According to PBEsol, TiMnO4 (P2_1/c, no. 14) ((001) in-plane biaxial strain of +2%, no out-of-plane cell relaxation) has a theoretical band-gap energy of 0.48 eV.